First-principles data

With DFT (PBEsol), we obtain for Ni<sub>5</sub>Cu<sub>3</sub> (space group Cmmm, no. 65) a compression modulus of 206 GPa.
With DFT (PBEsol), we obtain for PdAuSb<sub>2</sub> (space group P-3m1, no. 164) (under 2 GPa pressure) a compression modulus of 118 GPa.
With MACE-MPA-0 (machine-learned potential), we obtain for FePt<sub>3</sub>Ni<sub>12</sub> (space group P4/mmm, no. 123) a compression modulus of 213 GPa.
Calculations on Ta<sub>8</sub>Re (space group I4/mmm, no. 139) with DFT (PBEsol) yield a compression modulus of 225 GPa.